DFT results

[DD-PBE0 on HSE06 geometries] α-germanium, nearest-neighbor S_{Ge}–Va_{Ge} pair, at the measured lattice, charge +1, spin 1/2, about Cs symmetry, nucleus: Ge with 4 Ge at 2.45 to 2.46 Å, 4.16 Å from the atom with the most spin (remark: probably depends on the cell's size; sensitive to the k-mesh; rough, as it's sensitive to the k-mesh; the isotropic part lacks core polarization): isotropic ⁷³Ge hyperfine coupling a = -5.07 MHz, axial ⁷³Ge hyperfine coupling b (A∥ = a + 2b) = -1.98 MHz
[r2SCAN on HSE06 geometries] zinc-blende SiGe [F-43m], Mn on Si's site, an ordered alloy, charge -2, spin 5/2, about Td symmetry, nucleus: Ge with 3 Si at 2.37 Å and 1 Mn at 2.46 Å, 2.46 Å from the atom with the most spin, mean of 4 alike (remark: a mean over unlike nuclei or directions; the isotropic part lacks core polarization): isotropic ⁷³Ge hyperfine coupling a = 4.47 MHz, axial ⁷³Ge hyperfine coupling b (A∥ = a + 2b) = 0.02 MHz
[DFT-HSE06] rutile germanium oxide, Cr_{Ge} center, charge +1, spin 1/2, about D2h symmetry, nucleus: Ge with 6 O at 1.86 to 1.90 Å, 2.89 Å from the atom with the most spin, mean of 2 alike (remark: the isotropic part lacks core polarization): isotropic ⁷³Ge hyperfine coupling a = -22.6 MHz, axial ⁷³Ge hyperfine coupling b (A∥ = a + 2b) = -0.76 MHz